- galena (PbS) (space group Fm-3m): r2SCAN+rVV10 B0 61 GPa [experiment: bulk modulus 52.8 GPa]